Computed values

Al replacing Ru at the coincidence heterointerface of RuAl(110) and the Ta-terminated (0001) face of WC-prototype TaN, substituting on the most compressed Ru site, one antisite atom per 1.51 nm², matched at 6:10 surface cells, rotated by 24.7°, TaN strained by 1.6% and -0.5% / r2SCAN meta-GGA (remark: not checked against measurements; an idealized interface, with no sites tried inside the TaN) / segregation energy E<sub>seg</sub> (zero: solute substituting in bulk RuAl, negative: bound) 0.68 eV
free-standing (010) slab of polar orthorhombic (Pca21) ZrO<sub>2</sub> with 8 cation layers, polar c axis, coverage of 2 H<sub>2</sub>O per 27 Å² on each face / one-shot HSE06 on r2SCAN+rVV10 orbitals and geometries (remark: not checked against measurements; sensitive to the arrangement of H; the k-mesh can miss a band edge) / EA (bulk band edge, mean of both faces) 2.33 eV
gaseous HfCl3(NHMe), name: trichloro(methylamido)hafnium / PBE0-D3(BJ)//ωB97X-D3(BJ) (remark: not checked against measurements) / vertical ionisation energy (VIE) 9.48 eV / adiabatic ionization energy (AIE) 8.91 eV / EA_v 0.20 eV / adiabatic electron affinity 0.60 eV / vertical detachment energy (VDE) of the anion 2.03 eV
the Si adatom on Si-terminated C40 VSi2(10-11), top atoms shifted to the lowest form found in the cut's own cell / DFT (PBEsol) (remark: the same calculation in r2SCAN missed its lab check on pure metals' adatoms; a lower path may exist; uses lower magnetic states in which it wasn't relaxed; this form of the face wouldn't be stable in equilibrium) / migration energy E<sub>m</sub> for motion across [010] 0.91 eV
clean ruthenium (0001) surface, HfCl4 adsorbed on a full inhibitor layer of 3-hexyne (bound by hexyne → C6H9* + ½ H2; 3.2 per nm²), less one molecule per cell,, slab cell with a surface area of 1.57 nm² / transition-state theory on r2SCAN+rVV10 (remark: not checked against measurements; it binds more strongly between the inhibitors; rates may be too high at low temperature; with estimated vibrations) / common logarithm of k<sub>des</sub> in s⁻¹ for the molecularly adsorbed species leaving intact at 150 °C 12.6
freestanding MgO thin film with (110) surfaces and 5 cation layers derived from the Fm-3m rocksalt structure, pristine surface / one-shot HSE06 on r2SCAN+rVV10 orbitals and geometries (remark: not checked against measurements; the k-mesh can miss a band edge) / average ionization potential of the two surfaces 5.66 eV / average electron affinity (EA) of the top and bottom surfaces 2.28 eV / calculated electronic band gap (counting any surface states) 3.37 eV
I substituting for one Nb atom in the first layer of the Nb(110) surface, structural relaxation displaces iodine from the site / BEEF-vdW on rescaled rev-vdW-DF2 geometries (remark: the same calculation in rev-vdW-DF2 missed its lab check on pure metals) / reaction energy for substituting I for Nb, consuming HI(g) and yielding ½ H<sub>2</sub>(g) and Nb(s) -1.59 eV / segregation energy relative to the equivalent site 4.6 Å below the surface (negative if this site is favored) -2.83 eV
N-site Br substitutional in a freestanding hexagonal BN sheet / rev-vdW-DF2 (remark: not checked against measurements) / formation energy when neutral (from solid Br and N2 gas) 5.25 eV
clean (-111)-oriented slab of monoclinic HfO<sub>2</sub>, ligand transfer O* + NbF5 → O-NbF4* + F*, which hands F to a top Hf atom (originally bonded to 6 O), A = 1.31 nm² per surface cell / rev-vdW-DF2//r2SCAN+rVV10 (remark: not checked against measurements) / adsorption energy before reaction (negative if bound) -2.95 eV / reaction energy from the separated reactants to the product -2.83 eV / reaction energy from the separated reactants to the product, at the best site found -3.20 eV
AlN (wurtzite, P6_3mc), (0001) film, equibiaxial strain +2% (tensile positive) / r2SCAN+rVV10 (remark: this method missed its lab check) / thickness-extensional coupling factor squared, k_t² 11.6 %
tetragonal rutile SnO<sub>2</sub>, Al on the Sn site, net charge -1 per defect, number density 1 x 10^20/cm^3, scattering by free charge carriers excluded / PBEsol (partly with r2SCAN force constants) + T-matrix and Boltzmann transport (remark: the same calculation in r2SCAN missed its lab check on dopants that give free carriers; the defect's scattering is probably a little low) / avg. phonon-defect relaxation rate 1/τ<sub>def</sub> (f = 1.5 THz) 1.1 ns⁻¹ / avg. phonon-defect relaxation rate 1/τ<sub>def</sub> (f = 2 THz) 3.4 ns⁻¹ / avg. phonon-defect relaxation rate 1/τ<sub>def</sub> (f = 3 THz) 22 ns⁻¹ / avg. phonon-defect relaxation rate 1/τ<sub>def</sub> (f = 4 THz) 42 ns⁻¹ / avg. phonon-defect relaxation rate 1/τ<sub>def</sub> (f = 6 THz) 69 ns⁻¹ / avg. phonon-defect relaxation rate 1/τ<sub>def</sub> (f = 8 THz) 110 ns⁻¹
decomposition of surface-bound CH<sub>3</sub>C(CH)OH to surface-bound CH<sub>3</sub>C(C)OH and hydrogen adatom on Rh(211) / r2SCAN+rVV10//rev-vdW-DF2 (remark: the same calculation in rev-vdW-DF2 missed its lab check; the slab's lower magnetic state isn't used) / activation energy from the adsorbed reactant 0.46 eV
gas-phase dissociative ionization e⁻ + GaMe(iPr) → Ga(iPr)⁺ + CH3 + 2 e⁻ / ωB97M-V//ωB97X-D3(BJ) (remark: not checked against measurements) / thermochemical reaction threshold ΔE(0 K) 8.46 eV
reaction of H<sub>3</sub>O⁺(aq) with the SiO<sub>2</sub> model cluster Si(OH)<sub>3</sub>-OSi(OH)<sub>3</sub> that hydrolyzes the Si–O bond, no further explicit waters, etchant at 1 mol/L, associative path / r2SCAN-D4/SMD//B3LYP-D4 (remark: this method missed its lab check; with so few waters the separated reactants lie too high, so the etchant seems too reactive) / Gibbs free energy of association of the separated reactants into the reactant complex at 25 °C -23.1 kJ/mol / ΔG‡(TS1) vs. separated reactants (Si–O formation, 25 °C) 72.8 kJ/mol / relative Gibbs energy of the intermediate adduct (25 °C, separated reactants taken as zero) 50.4 kJ/mol / ΔG of TS2 vs. separated reactants (Si–O cleavage, 25 °C) 59.6 kJ/mol / Gibbs free energy of the product complex relative to the separated reactants at 25 °C 21.1 kJ/mol
indium gallium oxide (amorphous, 1 In per 2 Ga), O atom (bonded to 2 In and 2 Ga; 2.30 Å from the defect) at an O vacancy holding one H (charge +1; as H on metal; the missing O was bonded to 2 In and 1 Ga; nearest metals Ga at 1.9 Å, In at 2.2 Å, In at 2.4 Å, Ga at 3.0 Å and Ga at 3.4 Å) / HSE06 on r2SCAN geometries (remark: such values missed their lab check; a learned potential made the glass) / electric quadrupole coupling constant C_Q of the O-17 nucleus 3.03 MHz
H_i near the SiO<sub>2</sub>/GaN interfaces (polar faces of GaN), N-face (000-1) GaN/SiO<sub>2</sub> interface 2, 2.2 Å on the GaN side, bonded to 1 N in charge state +1, to 3 Ga in charge state -1 / TASK (remark: one site in one model; shallow levels aren't counted) / stable charge state at the VBM of GaN 1 e / equilibrium charge state with E<sub>F</sub> at the conduction band edge of GaN -1 e